DFT results

A neutral vacancy on the zinc sublattice (V_Zn) in Cd2HgZnTe4 (space group Pmm2) (32-atom supercell, elemental reference states) was studied in HSE (remark: doubtful: it includes the strain energy of another functional's geometry), where its defect formation energy equals 2.90 eV.

Within r2SCAN+D3(BJ), WMo2S4Te2 (space group Cm) is found to have a hole mass (harmonic mean over directions) of 0.968 m_e.

Within HSE, a neutral antimony antisite on the phosphorus site (Sb_P) (site 3 of 4) in Ga3Al3P4Sb2 (space group Cm) (36-atom supercell, elemental reference states) (remark: doubtful: it includes the strain energy of another functional's geometry) is found to have a defect formation energy of 0.85 eV.

Within MS-PBEl, the (1 1 0) facet of Mg3HfAu4 (space group P4/mmm) (film thickness 11.4 Å) (remark: doubtful: it includes the strain energy of another functional's geometry) is found to have a surface energy of 1.08 J/m².